Simulation summary

r²SCAN gives Hf4ZnC2Sb [P-6m2] a CIELAB lightness L* of 78, an a* coordinate in CIELAB color space of 5, a b* of 13 and a CIELAB chroma of 14. r²SCAN gives VPt8 [I4/mmm] a CIELAB lightness L* of 90, an a* coordinate in CIELAB color space of 0.00, a b* of 2 and a CIELAB chroma of 2. r²SCAN predicts that Mn2NbGa [P4/mmm] has a CIELAB lightness L* of 77, an a* coordinate in CIELAB color space of 2, a b* of -1 and a CIELAB chroma of 2. r²SCAN predicts that CaLa3Pt8 [R3m] has a CIELAB lightness L* of 78, an a* coordinate in CIELAB color space of 4, a b* of 2 and a CIELAB chroma of 5. r²SCAN predicts that ThCoSn [P-62m] has a CIELAB lightness L* of 78, an a* coordinate in CIELAB color space of 1, a b* of -2 and a CIELAB chroma of 2. r²SCAN predicts that Hf2IrAu3 [P4mm] has a CIELAB lightness L* of 74, an a* coordinate in CIELAB color space of 1, a b* of -2 and a CIELAB chroma of 2. r²SCAN gives MgIrZn4 [P6/mmm] a CIELAB lightness L* of 81, an a* coordinate in CIELAB color space of 4, a b* of 7 and a CIELAB chroma of 8. r²SCAN predicts that HfNi2Zn3 [P6/mmm] has a CIELAB lightness L* of 76, an a* coordinate in CIELAB color space of 1, a b* of 2 and a CIELAB chroma of 2. r2SCAN+rVV10 predicts that La6P2TeSe3 [C2/m] has a CIELAB lightness L* of 46, an a* coordinate in CIELAB color space of -7, a b* of -17 and a CIELAB chroma of 19. r²SCAN gives Zr2In9 [P-3m1] a CIELAB lightness L* of 84, an a* coordinate in CIELAB color space of -1, a b* of 3 and a CIELAB chroma of 3. r²SCAN predicts that ZrRuB4 [Cmmm] has a CIELAB lightness L* of 76, an a* coordinate in CIELAB color space of 0.00, a b* of 2 and a CIELAB chroma of 2. r²SCAN predicts that BaCu5Al2 [Immm] has a CIELAB lightness L* of 88, an a* coordinate in CIELAB color space of 2, a b* of 14 and a CIELAB chroma of 15.